{"formula": "a-InGaZnO4 (cooling rate 3 K/ps)", "case": "O atom (bonded to 1 In and 2 Ga; 2.50 Å from the defect) at an O vacancy holding two H (charge 0; as two H on metals; the missing O was bonded to 1 In, 1 Ga and 1 Zn; nearest metals Zn at 2.1 Å, In at 2.1 Å, Zn at 2.7 Å, Ga at 3.0 Å and Ga at 3.1 Å)", "xc": "HSE06 on r2SCAN geometries", "remark": "such values missed their lab check; a learned potential made the glass", "nuclear quadrupole coupling constant C_Q of ¹⁷O [MHz]": 5.72}
{"formula": "LiYCu2P2", "sg": "P-3m1, no. 164", "case": "r²SCAN geometry", "xc": "LAK + Boltzmann transport with a constant mean free path", "remark": "not checked against measurements", "three-axis average of the transverse orbital MR at a field-mean free path product of 100 T nm [%]": 2.2, "three-axis average of the transverse orbital MR at a field-mean free path product of 1000 T nm [%]": 120, "orbital magnetoresistance with field parallel to current (average of three axes, B times mean free path = 100 T nm) [%]": 0.81, "orbital magnetoresistance with field parallel to current (average of three axes, B times mean free path = 1000 T nm) [%]": 25}